Calculated properties

r2SCAN+rVV10 run on Cl at the coincidence interface of Ir(111) with two sheets of graphene, one solute atom per 0.83 nm², matched at 13:16 surface cells, rotated by 13.9°, graphene strained by -0.5% and -0.5% (remark: the same calculation in r2SCAN missed its lab check; an idealized interface, with no sites tried inside the graphene) finished: change in ideal work of separation per segregant atom, Rice-Wang thermodynamic model, segregant on the Ir fracture surface (negative if embrittling) = -1.85 eV, ΔW_sep per unit area, solute staying with the Ir slab on separation = -0.36 J m⁻²
GGA-PBEsol run on S on Al sites at the (211) twin boundary in θ-CuAl₂, one solute atom per 0.74 nm² (remark: not checked against measurements) finished: Rice-Wang ΔW_sep per solute, most favorable free-surface site on either side of the fracture (< 0 embrittling) = -1.53 eV
RPBE run on fcc Ir symmetric tilt Σ5 (310)/[001] GB with Co solute, one solute atom per 0.94 nm² (remark: only its sign in r2SCAN was checked against measurements) finished: Rice-Wang ΔW_sep per solute, most favorable free-surface site on either side of the fracture (< 0 embrittling) = -0.40 eV
GGA-PBEsol run on O at the coincidence boundary between Rh (111) and TiN (001), one solute atom per 1.00 nm², matched at 16:11 surface cells, rotated by 4.3°, TiN strained by 2.4% and -0.8% (remark: the same calculation in r2SCAN missed its lab check; an idealized interface, with no sites tried inside the TiN) finished: change in ideal work of separation per segregant atom, Rice-Wang thermodynamic model, segregant on the Rh fracture surface (negative if embrittling) = -1.49 eV
r²SCAN run on S at the coincidence heterointerface of Ir(111) on Si-terminated 3C-SiC(111), one solute atom per 0.77 nm², matched at 4:3 surface cells, rotated by 30°, SiC strained by 1.9% and 1.9% (remark: this method missed its lab check; an idealized interface, with no sites tried inside the SiC; the conductor would break within itself first) finished: change in ideal work of separation per segregant atom, Rice-Wang thermodynamic model, segregant on the Ir fracture surface (negative if embrittling) = -3.79 eV, ΔW_sep per unit area, solute staying with the Ir slab on separation = -0.79 J m⁻²
RPBE run on Cl impurity at the fcc-Cu Σ13(510)[001] STGB, one solute atom per 0.98 nm² (remark: only its sign in r2SCAN was checked against measurements) finished: Rice-Wang ΔW_sep per solute, most favorable free-surface site on either side of the fracture (< 0 embrittling) = -2.59 eV
RPBE run on B at the coincidence interface of Ru(0001) with N-terminated TiN(111), one solute atom per 1.01 nm², matched at 16:13 surface cells, rotated by 13.9°, TiN strained by 0.3% and 0.3% (remark: the same calculation in r2SCAN missed its lab check; an idealized interface, with no sites tried inside the TiN) finished: change in ideal work of separation per segregant atom, Rice-Wang thermodynamic model, segregant on the TiN fracture surface (negative if embrittling) = -1.78 eV
GGA-PBEsol run on Mg-for-Ti substitution at the (011) twin interface in TiSi₂ with the C54 structure, one solute atom per 1.13 nm², with a the shortest axis and c the longest (remark: not checked against measurements; the fracture surfaces are metastable) finished: Rice-Wang ΔW_sep per solute, most favorable free-surface site on either side of the fracture (< 0 embrittling) = -2.01 eV